## trigonal Pt<sub>2</sub>RuSi<sub>5</sub>Ti [P3m1]
MS2 results
average DOS within approximately ±0.2 eV of the Fermi level: 0.347 states/eV per atom

## orthorhombic AlCuRu [Imma], +1% uniaxial strain along [001], other dimensions held
DFT-r2SCAN results
average DOS within approximately ±0.2 eV of the Fermi level: 0.532 states/eV per atom
spin polarization near the Fermi level: -28.04 %
maximum site-projected spin moment: 1.021 Bohr magnetons
E<sub>strain</sub>: 1.234 meV atom⁻¹
stress along the uniaxial loading direction (positive for tension): 3.190 GPa

## AgSb [Cmcm]
optPBE-vdW results
average DOS within approximately ±0.2 eV of the Fermi level: 0.489 states/eV per atom
Fermi velocity averaged over the Fermi surface: 9.006 10⁵ m/s

## orthorhombic HgPb<sub>2</sub>S<sub>4</sub>Sn [Cmmm]
DFT (LDA) results
average DOS within approximately ±0.2 eV of the Fermi level: 0.189 states/eV per atom